Calculated properties

Crystal & Symmetry & System & Functional & Remark & Result \\
\hline
InGaTe₂ & R-3m & V_In[0] defect, 28-atom cell & PW91 & doubtful & density of states N(E) averaged over approximately EF ± 0.4 eV 0.330 states/eV per atom \\
ditantalum silicide (Ta₂Si) & I4/mcm & Sn_Ta defect, 1 in 16 & PBE & - & density of states N(E) averaged over approximately EF ± 0.4 eV 0.580 states/eV per atom \\
MnPd2 & Pnma & Cr substituting for Mn, 1 in 8 & PBEsol & - & density of states N(E) averaged over approximately EF ± 0.4 eV 0.633 states/eV per atom; spin polarisation of the electronic states near the Fermi level -13.58 %; total spin moment ms of the cell 0.698 μ_B; largest on-site spin moment 3.755 μ_B \\
TaNbC2 & P-6m2 & - & r2SCAN & doubtful: the k-mesh, or the interpolation on it, may be too coarse & density of states N(E) averaged over approximately EF ± 0.4 eV 0.364 states/eV per atom \\